When the reaction ZrCp2Cl2* + Al(N(CH3)2)2* → ZrCp2Cl* + Al(N(CH3)2)2Cl* on Al-terminated D023-ZrAl3(110) is calculated with optB88-vdW//rev-vdW-DF2 (remark: the same calculation in rev-vdW-DF2 missed its lab check), the ΔE‡ from the separately adsorbed reactants is 0.49 eV.

When the surface step CHCHCCHO* + O* → CHCHCCO* + OH* on the (100) face of iridium is calculated with RPBE//rev-vdW-DF2, the ΔE‡ from the separately adsorbed reactants is 1.17 eV.